| compound | space group | case | method | remark | result |
|---|---|---|---|---|---|
| yttrium scandium indium nitride (YScInN₃) | #44 | - | DFT-HSE06 | - | calculated band-gap energy 2.28 eV |
| scandium aluminum nitride (ScAl₂N₃) | #156 | (0001)-plane biaxial strain: +2% | DFT-PBEsol | without LO-TO splitting | highest phonon wavenumber at q = 0 (without LO–TO splitting) 747 1/cm |